Simulation summary

We ran r²SCAN on HSE06 geometries on vanadium incorporated on the Ti sublattice in anatase titanium dioxide [I41/amd, tetragonal] (charge -1, spin 1, about C2v symmetry, nucleus: Ti with 6 O at 1.93 to 2.01 Å, 3.0 Å from the atom with the most spin, mean of 2 alike) (remark: hardly checked against measurements for such a metal; in a test radical the isotropic part was over 25% off the all-electron value) and found that its isotropic part of the ⁴⁷Ti hyperfine tensor is -2.33 MHz and its ⁴⁷Ti anisotropic hyperfine coupling b (A∥ = a + 2b) is -0.09 MHz. We ran DD-PBE0 on HSE06 geometries on a pair made of Ti incorporated on the Si sublattice and Mg incorporated on the Si sublattice (TiSi–MgSi) in 4H-silicon carbide (4H polytype, charge -1, spin 1/2, on the quasi-cubic site of Si and the quasi-cubic site of Si, about C1 symmetry, nucleus: Ti with 4 C at 1.92 to 2.03 Å, part of the defect, 4.97 Å from the atom with the most spin) (remark: transition-metal guests' couplings missed their lab check; much of the isotropic part may be the PAW potential's error; the orbital term is left out, and may be large) and found that its isotropic part of the ⁴⁷Ti hyperfine tensor is 1.13 MHz. When Co incorporated on the Ti sublattice (CoTi) in tetragonal strontium titanate [I4/mcm, tetragonal] (charge -2, spin 3/2, about Ci symmetry, nucleus: Ti with 6 O at 1.82 to 2.05 Å, 3.85 Å from the atom with the most spin, mean of 2 alike) is calculated with DD-PBE0 on HSE06 geometries (remark: hardly checked against measurements for such a metal; some of the distortion may be the host's own), the isotropic part of the ⁴⁷Ti hyperfine tensor is -1.21 MHz and the ⁴⁷Ti anisotropic hyperfine coupling b (A∥ = a + 2b) is -0.23 MHz. When Ti on Al's site next to Zr on Al's site in wurtzite AlN [P63mc] (charge +1, spin 1/2, about Cs symmetry, nucleus: Ti with 4 N at 1.94 to 2.07 Å, part of the defect and with the most spin) is calculated with DD-PBE0 on HSE06 geometries (remark: transition-metal guests' couplings missed their lab check; much of the isotropic part may be the PAW potential's error; the orbital term is left out, and may be large), the isotropic part of the ⁴⁷Ti hyperfine tensor is 34.7 MHz.